## Ga2AlSb3 (P3m1), (11-20) surface, 6.6 Å film
DFT-PBE results
electron affinity: 4.6 eV

## rhombohedral GeSb₂Se₂Te₂ (R3m, no. 160), free-standing 2D crystal, 2-layer
DFT-PBEsol results
remark: doubtful
work function: 4.3 eV

## Mg2SiO4 (P-3m1), Cl substituting for O (site 2 of 2), 1 in 24
DFT-PBEsol results
substitution energy: 5.4 eV

## hexagonal aluminum nitride AlN (P6̄m2, no. 187)
rVV10 results
lattice constant a: 3.147 Å
lattice constant c: 6.002 Å
density: 2.645 g/cm³
mean distance to the nearest neighbour: 1.817 Å
mean distance from Al to its 3 nearest neighbours: 1.817 Å
experimental value: AlN (P63mc): density 3.3 g/cm³ (ceramic, 99% purity)

## rhombohedral hafnium zirconium carbide HfZrC₂ (R3̄m, no. 166), neutral point defect V_Zr, 28-atom simulation cell
DFT-r2SCAN results
density of states within about 0.4 eV of the Fermi level: 0.290 states/eV per atom

## rutile SnO₂ (P4₂/mnm, no. 136), neutral point defect V_O, supercell size: 24 atoms, chemical potential limit: O-rich
MACE-MPA-0 (machine-learned potential) results
defect formation energy: 4.4 eV

## cristobalite-type BPO₄ (I4̄, no. 82), point defect Ge_B, on 1 of 5 sublattice sites
DFT-r2SCAN results
lattice constant a: 4.501 Å
lattice constant c: 6.830 Å
mean distance from the doped site to its 4 nearest neighbours: 1.904 Å
change in volume per atom: 9.562 %

## rhombohedral sodium cadmium oxide NaCdO₂ (R3̄m, no. 166), point defect Mn_Cd, 25% Mn-doped
DFT-PBEsol results
lattice constant a: 3.243 Å
lattice constant c: 15.96 Å
mean distance from the doped site to its 6 nearest neighbours: 1.916 Å

## monoclinic AlIn₄AsP₄ (Cm, no. 8), neutral point defect Al_In (site 3 of 4), vs. pure elements, 30 atoms/cell
SevenNet-l3i5 (machine-learned potential) results
defect formation energy: -0.8 eV

## orthorhombic Cd₃Se₂Te (Cmc2₁, no. 36), (110) surface plane, thickness t = 4.3 Å
HSE06@PBE results
theoretical band gap: 2.9 eV

## NiAs-type BiNi, (101̄0) surface plane, thickness t = 7.1 Å
DFT (LDA) results
work function: 4.4 eV

## YSc2N3 (P-3m1)
SCAN results
remark: doubtful: it includes the strain energy of another functional's geometry
energy of formation: -2.1 eV per atom

## B1 CdO, point defect Cr_Cd, 6.25% Cr-doped
DFT-PBEsol results
remark: doubtful: the moment doesn't fit the electron count, so bands are partly filled on this k-mesh
net spin moment of the cell: 3.037 μB
largest spin moment on one atom: 2.704 μB

## trigonal magnesium cadmium zinc oxide MgCdZnO₃ (P3̄m1, no. 164), point defect Ga_Cd, 25% Ga-doped
DFT (LDA) results
remark: doubtful
net spin moment of the cell: 0.184 μB
largest spin moment on one atom: 0.038 μB

## SnSiO4 (Cmmm), N substituting for O (4-fold site), 1 in 16
PBE+D3 results
net spin moment of the cell: 1 μB
largest spin moment on one atom: 0.739 μB

## B2 NiMn (Pm-3m)
WC results
density of states within about 0.2 eV of the Fermi level: 0.752 states/eV per atom
spin polarisation near the Fermi level: -65.27 %
largest spin moment on one atom: 3.423 μB